Simulation summary

## gas-phase reaction [Lu(NMe2)3]2 → 2 Lu(NMe2)3
a collision-limit estimate on PBE0-D3(BJ) results
remark: not checked against measurements
maximum possible log10 k∞ at 200 °C, k∞ in s⁻¹: -10.3
maximum possible log10 k∞ at 300 °C, k∞ in s⁻¹: -5.1
maximum possible log10 k∞ at 400 °C, k∞ in s⁻¹: -1.4

## gas-phase reaction Cu(nacnac)(CO) → Cu(nacnac) + CO, nacnac: N,N'-dimethyl-2,4-pentanediiminato
a collision-limit estimate on ωB97M-V//PBE0-D3(BJ) results
remark: not checked against measurements
maximum possible log10 k∞ at 200 °C, k∞ in s⁻¹: 4.9
maximum possible log10 k∞ at 300 °C, k∞ in s⁻¹: 7.2
maximum possible log10 k∞ at 400 °C, k∞ in s⁻¹: 8.7

## the gas-phase reaction YPh3 → YPh2 + Ph
a collision-limit estimate on r2SCAN-D4//PBE0-D3(BJ) results
remark: not checked against measurements
maximum possible log10 k∞ at 200 °C, k∞ in s⁻¹: -15.0
maximum possible log10 k∞ at 300 °C, k∞ in s⁻¹: -8.9
maximum possible log10 k∞ at 400 °C, k∞ in s⁻¹: -4.7

## gas-phase reaction Ti(vinyl)(OMe)3 → Ti(OMe)3 + vinyl
a collision-limit estimate on ωB97M(2)//PBE0-D3(BJ) results
remark: not checked against measurements
maximum possible log10 k∞ at 200 °C, k∞ in s⁻¹: -9.8
maximum possible log10 k∞ at 300 °C, k∞ in s⁻¹: -4.5
maximum possible log10 k∞ at 400 °C, k∞ in s⁻¹: -0.7

## the gas-phase reaction InMe2(CH2Ph) → InMe2 + CH2Ph
a collision-limit estimate on CCSD(T)//PBE0-D3(BJ) results
remark: not checked against measurements
maximum possible log10 k∞ at 200 °C, k∞ in s⁻¹: -5.2
maximum possible log10 k∞ at 300 °C, k∞ in s⁻¹: -0.8
maximum possible log10 k∞ at 400 °C, k∞ in s⁻¹: 2.2

## gas-phase reaction SbBr2 → SbBr + Br
a collision-limit estimate on r2SCAN-D4//PBE0-D3(BJ) results
remark: not checked against measurements
maximum possible log10 k∞ at 200 °C, k∞ in s⁻¹: -14.2
maximum possible log10 k∞ at 300 °C, k∞ in s⁻¹: -9.1
maximum possible log10 k∞ at 400 °C, k∞ in s⁻¹: -5.4

## the gas-phase reaction TaCl2(OH)3 → TaCl2(OH)2 + OH
a collision-limit estimate on ωB97M-V//PBE0-D3(BJ) results
remark: not checked against measurements
maximum possible log10 k∞ at 200 °C, k∞ in s⁻¹: -31.2
maximum possible log10 k∞ at 300 °C, k∞ in s⁻¹: -22.6
maximum possible log10 k∞ at 400 °C, k∞ in s⁻¹: -16.6

## gas-phase reaction GeCl2(OiPr)2 → GeCl(OiPr)2 + Cl
a collision-limit estimate on CCSD(T)//PBE0-D3(BJ) results
remark: not checked against measurements
maximum possible log10 k∞ at 200 °C, k∞ in s⁻¹: -26.0
maximum possible log10 k∞ at 300 °C, k∞ in s⁻¹: -18.4
maximum possible log10 k∞ at 400 °C, k∞ in s⁻¹: -13.1

## the gas-phase reaction BeI2 → BeI + I
a collision-limit estimate on ωB97M(2)//PBE0-D3(BJ) results
remark: not checked against measurements
maximum possible log10 k∞ at 200 °C, k∞ in s⁻¹: -25.8
maximum possible log10 k∞ at 300 °C, k∞ in s⁻¹: -18.5
maximum possible log10 k∞ at 400 °C, k∞ in s⁻¹: -13.4

## the gas-phase reaction SnMe3 → SnMe2 + Me
a collision-limit estimate on PBE0-D3(BJ) results
remark: not checked against measurements
maximum possible log10 k∞ at 200 °C, k∞ in s⁻¹: -1.0
maximum possible log10 k∞ at 300 °C, k∞ in s⁻¹: 2.3
maximum possible log10 k∞ at 400 °C, k∞ in s⁻¹: 4.6

## gas-phase reaction SnMe3(OMe) → SnMe2(OMe) + Me
a collision-limit estimate on ωB97M(2)//PBE0-D3(BJ) results
remark: not checked against measurements
maximum possible log10 k∞ at 200 °C, k∞ in s⁻¹: -13.8
maximum possible log10 k∞ at 300 °C, k∞ in s⁻¹: -8.2
maximum possible log10 k∞ at 400 °C, k∞ in s⁻¹: -4.2

## gas-phase reaction AlMe2(acac) → AlMe2 + acac, acac: acetylacetonato
a collision-limit estimate on CCSD(T)//PBE0-D3(BJ) results
remark: not checked against measurements
maximum possible log10 k∞ at 200 °C, k∞ in s⁻¹: -42.5
maximum possible log10 k∞ at 300 °C, k∞ in s⁻¹: -31.5
maximum possible log10 k∞ at 400 °C, k∞ in s⁻¹: -23.7